First-principles data

| Crystal | Space group | System | Method | Remark | Result | experiment |
|---|---|---|---|---|---|---|
| Sr2HfPbO6 | Amm2, No. 38 | - | SevenNet-0 (machine-learned potential) | - | E_form -2.5 eV per atom | - |
| MoPtNi | Imm2, No. 44 | - | GGA-PBEsol | - | D(E) averaged from about 0.2 eV below to about 0.2 eV above EF 0.665 states/eV per atom; average Fermi velocity 4.227 10⁵ m/s | - |
| wurtzite GaN | P63mc, No. 186 | +2% strain applied along the [1-100] axis | WC | doubtful | σ (uniaxial, tension positive) 5.349 GPa | - |
| Se | P3121, No. 152 | -1% strain applied along the [0001] axis | PBE+D3 | - | calculated energy band gap 0.7 eV | unstrained Se (P3121): band gap = 1.8 eV (0 K) |
| HfSe2 | - | sheet | LDA (VWN) | - | calculated direct gap Eg,dir 1.322 eV | - |
| Ga2NP | P3m1, No. 156 | - | GGA-PBEsol | without LO-TO splitting | highest phonon wavenumber at q = 0 (without LO–TO splitting) 564 1/cm | - |
| Au3Ag2Sn | C2/m, No. 12 | - | r²SCAN | - | atomic volume 19 Å³/atom | - |
| Eu3Pd4In4 | I-43m, No. 217 | - | GGA-PBEsol | - | net magnetic moment μ 1.9 μ_B/atom | - |
| PtPd2NiGe4 | Pm, No. 6 | -1.5% strain applied along the [100] axis | PET-OMat-S (machine-learned potential) | - | atomic volume 16 Å³/atom | - |
| Nb3TiN4 | P-6m2 | - | RPBE | doubtful: it includes the strain energy of another functional's geometry | E_form -1.2 eV per atom | - |
| wurtzite-derived ZnSiN2 | - | +1% equibiaxial strain in (001) | r²SCAN | - | longest Si bond length in the first coordination shell 1.760 Å; strain perpendicular to the (001) plane -0.441 % | - |
| Hg4S3Se | R-3m | at 1.5 GPa | GGA-PBE | - | atomic volume 22 Å³/atom | - |
| MgCuO2 | P-6m2 | -1% biaxial strain in the (0001) plane | PBEsol+U | - | D(E) averaged from about 0.2 eV below to about 0.2 eV above EF 0.365 states/eV per atom; average Fermi velocity 3.269 10⁵ m/s; E_strain 2.030 meV atom⁻¹; half-trace of the in-plane stress tensor (compression negative) -2.696 GPa | - |
| Ga3Al3N2P4 | Cm, No. 8 | -0.8% equibiaxial strain in (010) | LDA | - | a 13.23 Å; b lattice parameter 3.625 Å; unit-cell parameter c 8.549 Å; theoretical density 3.729 g/cm3; mean NN distance 2.086 Å; min. P–1NN distance 2.241 Å | - |
| Li2SrGa2 | I4/mmm, No. 139 | +1% equibiaxial strain in (001) | GGA-PBEsol | - | lowest ω_opt(Γ) (< 0 if imaginary) 71.76 1/cm | - |
| hexagonal ErSi2 | - | +1% strain applied along the [0001] axis | GGA-PBEsol | doubtful: the cells may be in different spin or electronic states, so their differences needn't come from the stated change | net magnetic moment μ 0.7 μ_B/atom | - |